compound, method, result, experimental value
C15 MgCu2, optB88-vdW, elastic constant C33 127 GPa; elastic constant C44 43.1 GPa; elastic constant C66 43.1 GPa, C44 = 42.3 GPa
body-centered cubic metallic lithium, AM05, elastic constant C33 14.4 GPa, -
rhombohedral germanium monotelluride, rVV10, elastic constant C33 38.0 GPa; elastic constant C44 22.8 GPa; elastic constant C66 30.8 GPa, -